Simulation summary

Calculations on the surface step CH2CHCHO* + O* → CH2CHCO* + OH* on the (0001) face of ruthenium with r2SCAN+rVV10//rev-vdW-DF2 (remark: the same calculation in rev-vdW-DF2 missed its lab check) yield an activation barrier from reactants adsorbed at infinite separation of 1.50 eV.
Calculations on the reaction (CH3)2NNH2* + O* → CH3N(CH2)NH2* + OH* on Mo(110) with r2SCAN+rVV10//rev-vdW-DF2 (remark: the same calculation in rev-vdW-DF2 missed its lab check) yield an activation barrier from reactants adsorbed at infinite separation of 1.34 eV.